Simulation summary

formula; symmetry; system; method; remark; magnetic moment [μB per atom]; experiment
ErMoO6Ra2; Fm-3m, no. 225; -; DFT (r2SCAN); doubtful: the cell isn't fully relaxed; 0.20; -
B2 MnNi; Pm-3m, no. 221; -; r2SCAN+SOC; -; 2.41; -
Ag4BNi2Ti2; I4/mmm, no. 139; -; DFT (r2SCAN); -; 0.47; -
InCrO2; R-3m; +1.5% biaxial strain in the (11-20) plane, other dimensions held; DFT (PBEsol); -; 0.71; -
CoCrCuS4; P222, no. 16; -; DFT (LDA); -; 0.18; -
FeB; Cmcm; -; DFT (r2SCAN); -; 0.96; FeB (Pnma): saturation moment per atom = 0.56 μB (extrapolated to 0 K)
CsOsF6 (cesium hexafluoroosmate(V)); R-3, no. 148; -1.5% uniaxial strain parallel to [1-100]; r2SCAN+D3(BJ)-ATM; -; 0.38; -
MoVZr2; Fm-3m, no. 225; -; DFT (r2SCAN); not the ground state; 0.77; -
Ge2Mn3Sn; P6/mmm, no. 191; -; TM; -; 0.99; -
CoMo3Rh2; P-6m2, no. 187; pressurized to 2 GPa; DFT (r2SCAN); -; 0.16; -
MnPrSi; P4/nmm, no. 129; at the lattice parameters of PrRhSi; DFT (PBEsol); -; 1.15; -
Mo2Te8TiV; Pmm2, no. 25; -; rVV10; -; 0.06; -